At the HSE level, IrRh5Ni3 (space group P31m) shows a density of states within about 0.2 eV of the Fermi energy of 0.462 states/eV per atom, a spin polarization P close to the Fermi level of 28.15 % and a largest on-site spin moment of 1.322 Bohr magnetons.
According to HSE, Cu3Al5 (space group Fmm2) has a calculated VBM–CBM gap of 0.00 eV.
At the r²SCAN level, Sr4Br3Cl5 (space group Pm) shows a min. Br–1NN distance of 3.030 Å and a maximum distance from Br to its first-shell neighbors of 3.148 Å.
According to DD-RSH-CAM, ScAlN2 (space group No. 59) (ε_[100] = -1.5%, uniaxial) has a calculated VBM–CBM gap of 2.18 eV.
According to mBJ, Cs3SeO4F (space group No. 215) has a calculated VBM–CBM gap of 6.94 eV.
At the DFT-LDA level, GeSi7 (space group No. 115) (+3% biaxial strain parallel to (001)) shows an E_strained − E_unstrained of 17.56 meV atom⁻¹ and a half-trace of the in-plane stress tensor (compression negative) of 4.414 GPa.
According to GGA-PBEsol, La3ZnSn2 (space group No. 123) has a density of states within about 0.2 eV of the Fermi energy of 0.943 states/eV per atom, a polycrystalline shear modulus in the Voigt-Reuss-Hill approximation of 19.10 GPa, a Hill-averaged Young's modulus of 51.26 GPa, a C11 of 62.02 GPa, a C12 of 41.91 GPa and a C13 of 55.28 GPa.
At the LAK level, GeCu3 (space group No. 194) shows an atomic volume of 13.1 Å^3/atom.
According to HISS+SOC, K2YBiS4 (space group No. 10) (uniaxial ε_[100] = +2.25%, ε⊥ = 0) has a calculated minimum direct band gap of 2.596 eV, an E_strained − E_unstrained of 3.891 meV atom⁻¹ and an axial stress under uniaxial loading (tensile positive) of 2.067 GPa.
At the HISS level, CaFeOS (space group No. 4) shows a largest on-site spin moment of 3.367 Bohr magnetons.
At the r²SCAN level, W2Mo (space group No. 65) shows a bulk resistivity at room temperature of 6.1 μΩ cm.
At the DFT-LDA level, GaAlNAs (space group No. 160) (+3.6% shear, axes [0001] and [11-20]) shows a density of states within about 0.2 eV of the Fermi energy of 0.154 states/eV per atom, a mean magnitude of the group velocity on the Fermi surface of 5.128 10⁵ m/s, an E_strained − E_unstrained of 2.409 meV atom⁻¹ and a shearing stress of 1.364 GPa.
According to GGA-PBEsol, Pt4Ag (space group No. 166) has a ρ_calc of 19.32 g cm⁻³, a mean nearest-neighbour distance of 2.756 Å, a lattice parameter along the a axis of 2.756 Å, a unit-cell parameter c of 34.81 Å and a mean Pt-site bond distance (CN = 12) of 2.781 Å.
According to GGA-PBEsol, LiBaSeH (space group No. 129) has a lowest zone-center optical phonon frequency (negative if imaginary) of -167.7 cm^-1, a mean clamped-ion dielectric constant of 5.342, a directionally averaged long-wavelength refractive index of 2.311 and a ne − no of -0.061.
At the PET-OMAD-S+D3(BJ) (machine-learned potential) level, In2Al5Sb4As3 (space group No. 160) (P = 3 GPa) shows an atomic volume of 25.8 Å^3/atom.
According to GGA-PBEsol, RbCsI2Se6 (space group No. 6) has a heat of formation of -0.45 eV/atom.